Computed values

Within r2SCAN+rVV10 with HSE06 band edges, a F-on-Se substitution (F_{Se}) in γ-GaSe (Wyckoff position 3a (0, 0, 0.29)) is found to have a zero-phonon line for electron capture in charge state 0 of 1.03 eV, a lattice reorganization energy λ (e⁻ capture, initial q = 0) of 0.83 eV, a mean phonon energy of the q → q − 1 electron-capture transition with q = 0 of 13 meV, a Huang–Rhys factor S (lower bound, electron capture, q = 0) of 64.1 and a classical barrier for electron capture by multiphonon emission at a center of charge 0 of 0.01 eV.